DFT results

orthorhombic Ca$_2$AlCrO$_5$ [Ima2, #46]
functional: Boltzmann equation in r2SCAN
share of the lattice thermal conductivity that is tunnelling between modes at 300 K by the Boltzmann equation in r2SCAN: 12.63 %
mean width of the phonons, as a share of their frequency, in r2SCAN at 300 K: 2.0 %

rhombohedral MgHgTe$_2$ [R3m, #160]
functional: Boltzmann equation in r2SCAN+rVV10
share of the lattice thermal conductivity that is tunnelling between modes at 300 K by the Boltzmann equation in r2SCAN: 5.00 %
ratio of the best direction's lattice thermal conductivity to the worst's at 300 K by the Boltzmann equation in r2SCAN: 1.57
lattice thermal conductivity in its worst direction at 300 K by the Boltzmann equation in r2SCAN: 1.13 W/(m K)
mean width of the phonons, as a share of their frequency, at 300 K by the Boltzmann equation in r2SCAN: 5.80 %
mean lattice thermal conductivity at 300 K by the Boltzmann equation in r2SCAN: 1.56 W/(m K)

β-Li3TaO4 [C2/c]
functional: Boltzmann equation in r2SCAN
share of the lattice thermal conductivity that is tunnelling between modes at 300 K by the Boltzmann equation in r2SCAN: 22.99 %
ratio of the best direction's lattice thermal conductivity to the worst's at 300 K by the Boltzmann equation in r2SCAN: 1.07
lattice thermal conductivity in its worst direction at 300 K by the Boltzmann equation in r2SCAN: 2.84 W/(m K)
mean width of the phonons, as a share of their frequency, at 300 K by the Boltzmann equation in r2SCAN: 4.32 %
mean lattice thermal conductivity in r2SCAN at 300 K: 2.92 W/(m K)

rhombohedral Ce$_6$PaO$_{12}$ [R-3, #148]
functional: Boltzmann equation in r2SCAN
share of the lattice thermal conductivity that is tunnelling between modes at 300 K by the Boltzmann equation in r2SCAN: 7.94 %
mean width of the phonons, as a share of their frequency, in r2SCAN at 300 K: 1.9 %

Ca4OF6 [P42/nmc]
functional: Boltzmann equation in r2SCAN
share of the lattice thermal conductivity that is tunnelling between modes at 300 K by the Boltzmann equation in r2SCAN: 12.60 %
ratio of the best direction's lattice thermal conductivity to the worst's at 300 K by the Boltzmann equation in r2SCAN: 1.03
lattice thermal conductivity in its worst direction at 300 K by the Boltzmann equation in r2SCAN: 5.69 W/(m K)
mean width of the phonons, as a share of their frequency, at 300 K by the Boltzmann equation in r2SCAN: 2.19 %
mean lattice thermal conductivity in r2SCAN at 300 K: 5.79 W/(m K)

rhombohedral TbCuO$_2$ [R-3m, #166]
functional: Boltzmann equation in r2SCAN
share of the lattice thermal conductivity that is tunnelling between modes at 300 K by the Boltzmann equation in r2SCAN: 0.69 %
ratio of the best direction's lattice thermal conductivity to the worst's at 300 K by the Boltzmann equation in r2SCAN: 1.04
lattice thermal conductivity in r2SCAN at 300 K in the worst direction: 15.7 W/(m K)
mean width of the phonons, as a share of their frequency, at 300 K by the Boltzmann equation in r2SCAN: 2.05 %
mean lattice thermal conductivity at 300 K by the Boltzmann equation in r2SCAN: 15.91 W/(m K)

orthorhombic MgSn$_2$O$_5$ [Cmcm, #63]
functional: Boltzmann equation in r2SCAN
share of the lattice thermal conductivity that is tunnelling between modes at 300 K by the Boltzmann equation in r2SCAN: 3.11 %
ratio of the best direction's lattice thermal conductivity to the worst's at 300 K by the Boltzmann equation in r2SCAN: 1.15
lattice thermal conductivity in its worst direction at 300 K by the Boltzmann equation in r2SCAN: 10.28 W/(m K)
mean width of the phonons, as a share of their frequency, at 300 K by the Boltzmann equation in r2SCAN: 2.28 %
mean lattice thermal conductivity at 300 K by the Boltzmann equation in r2SCAN: 11.18 W/(m K)
mean lattice thermal conductivity in r2SCAN at 300 K in grains of 20 nm: 3.37 W/(m K)

BaSn3S4 [Pm]
functional: Boltzmann equation in r2SCAN+rVV10
share of the lattice thermal conductivity that is tunnelling between modes at 300 K by the Boltzmann equation in r2SCAN: 13.81 %
ratio of the best direction's lattice thermal conductivity to the worst's at 300 K by the Boltzmann equation in r2SCAN: 1.68
lattice thermal conductivity in its worst direction at 300 K by the Boltzmann equation in r2SCAN: 0.91 W/(m K)
mean width of the phonons, as a share of their frequency, at 300 K by the Boltzmann equation in r2SCAN: 5.38 %
mean lattice thermal conductivity in r2SCAN with dispersion forces at 300 K: 1.16 W/(m K)